Computed values

Q: What does PBEsol give for a single Ni atom adsorbed at the B step edge (triangular microfacet) of Ru(0001)?
A: The energy at the step's foot relative to the terrace is -0.610 eV.

Task: estimate the r²SCAN+rVV10 result for a single Al adatom at a close-packed step of fcc Co(100).
Answer: energy at the step's foot relative to the terrace -0.743 eV

Task: estimate the r²SCAN+rVV10 result for a single Mg adatom at a B step (with a triangular microfacet) of Ir(111) (remark: the program warned about an electronic state).
Answer: energy at the step's foot relative to the terrace -0.692 eV

Task: estimate the PBEsol result for a single Hf adatom at an A step (with a square microfacet) of Cu(111) (remark: the adatom is metastable, as it's lower once it enters or rearranges the surface).
Answer: energy at the step's foot relative to the terrace -1.139 eV

Task: estimate the PBEsol result for a single Sb adatom at an A step (with a square microfacet) of Zn(0001).
Answer: energy at the step's foot relative to the terrace -1.063 eV

Q: What does RPBE give for a single Bi adatom at a B step (with a triangular microfacet) of Ag(111)?
A: The energy at the step's foot relative to the terrace is -0.466 eV.

Q: What does PBEsol give for a single Cr adatom at a close-packed step of Au(100)?
A: The energy at the step's foot relative to the terrace is -0.306 eV.

Task: estimate the r²SCAN+rVV10 result for In adatom at a close-packed Rh(100) step (remark: the program warned about an electronic state; the slab's magnetism may be an artefact).
Answer: energy at the step's foot relative to the terrace -0.446 eV